{"formula": "C", "sg": "Fd-3m", "case": "substitutional Ti (Ti_{C}), charge +1, spin 1/2, about C1 symmetry, nucleus: Ti with 12 C at 1.81 to 2.61 Å, part of the defect and with the most spin", "xc": "r2SCAN on HSE06 geometries", "remark": "not checked against measurements", "nuclear quadrupole coupling constant C_Q of ⁴⁷Ti [MHz]": 27.6}